DFT results

Mo self-diffusion along the Σ9 (114)[1-10] symmetric tilt grain boundary in bcc Mo / PBEsol (remark: the same calculation in r2SCAN missed its lab check) / vacancy formation energy of Mo: 1.63 eV / Mo self-interstitial formation energy: 1.52 eV